Calculated properties

Ir (iridium) (space group #225), unsupported 1.11-nm-thick nanosheet with (111) faces, made, 5-atomic-layer slab, ordered O adsorption on the top side at a coverage of 7.8 × 10¹⁴ atoms/cm² by RPBE on rescaled r²SCAN geometries (remark: not checked against measurements) => energy of adsorption per oxygen atom from 1/2 O₂, negative when bound, neglecting zero-point vibrations -1.33 eV
CoAl (space group Pm-3m), free-standing 1.2 nm thick (110) film, 6 atomic layers, with 8.9 O atoms/nm² adsorbed in an ordered layer on the top face by RPBE on rescaled PBEsol geometries (remark: not checked against measurements) => energy of adsorption per oxygen atom from 1/2 O₂, negative when bound, neglecting zero-point vibrations -2.99 eV
CoSi2 (space group Fm-3m), free-standing 3.07 nm thick (111) film, 30 atomic layers, both faces Si-terminated and cut 0.77 Å above the next Co layer, with 8.2 O atoms/nm² adsorbed in an ordered layer on the top face by r²SCAN (remark: not checked against measurements) => energy of adsorption per oxygen atom from 1/2 O₂, negative when bound, neglecting zero-point vibrations -2.56 eV
Ru (space group P63/mmc), free-standing 0.64 nm thick (0001) film, 3 atomic layers, with 7.9 O atoms/nm² adsorbed in an ordered layer on the top face by RPBE on rescaled r²SCAN geometries (remark: not checked against measurements) => energy of adsorption per oxygen atom from 1/2 O₂, negative when bound, neglecting zero-point vibrations -2.24 eV